Calculated properties

According to r2SCAN, a zinc dopant on a copper site in stannite Cu2CoSnSe4 (1 of 8 replaced) has a lattice constant a of 5.684 Å, a c-axis lattice parameter of 11.32 Å, a ⟨d⟩ from the doped site to its 4 NNs of 2.463 Å and a ΔV_atom/V_atom of 1.131 %.

According to r2SCAN, Ca substituting for In (11-fold site) in Pd2In3 (P-3m1) (1 in 18) has a lattice constant a of 4.560 Å, a c-axis lattice parameter of 5.618 Å, a ⟨d⟩ from the doped site to its 11 NNs of 3.085 Å and a ΔV_atom/V_atom of 1.302 %.